{"formula": "Al(CH3CH(CH2)CH3)(N(CH3)2) adsorbed on Al-terminated Al3Ti(110)", "xc": "rev-vdW-DF2", "remark": "this method missed its lab check", "formation energy (against Al(s), CH4(g), NH3(g) and H2(g)) [eV]": 2.28}
{"formula": "amorphous indium gallium oxide (In:Ga = 1:2 in atomic ratio) with interstitial fluorine", "case": "fluoride site at q = -1, F–Ga bond lengths 2.01 and 2.05 Å, Fermi level at the CBM, referenced to ½F2", "xc": "HISS", "remark": "a learned potential made the glass; not checked against measurements; one site in one model", "formation energy (charge -1) [eV]": -3.78}
{"formula": "V_O near the a-Al2O3/a-SiO2 interface", "case": "5.4 Å into the a-Al2O3 layer from interface 2, bonded to 2 Al, E_F at E_V(a-Al2O3), reference: O2 molecules", "xc": "r2SCAN", "remark": "one site in one model; not checked against measurements", "formation energy (charge +1) [eV]": 3.25, "formation energy (charge 0) [eV]": 6.00}
{"formula": "CH3CC adsorbed on Co(0001)", "xc": "optB88-vdW//rev-vdW-DF2", "remark": "the same calculation in rev-vdW-DF2 missed its lab check", "formation energy (against CH4(g) and H2(g)) [eV]": 2.86}